Simulation summary

At the r2SCAN + SOC level, MgTi2MnIr2Ga2 [P-4m2] shows an orbital moment of Mn for c-axis magnetisation of 0.032 μB and a Mn orbital moment for magnetization along the a axis of 0.030 μB.
According to DFT (r2SCAN), BaIrGa3 [Imma] has an unsigned quadrupole coupling constant (QCC) of Ir of 215 MHz and an Ir NQR frequency ν_NQR (highest line) of 113 MHz.
According to r2SCAN with HSE06 band edges, F_N in SrCaNF [R3m] (in the growth that favours it most) has an energy of formation for net charge +2 with the electron chemical potential at the VBM of -2.69 eV.
At the r2SCAN + SOC level, FePS [Pmn21] shows a Fe orbital moment for magnetization along the a axis of 0.014 μB and a μ_orb of Fe (spins ∥ b) of 0.026 μB.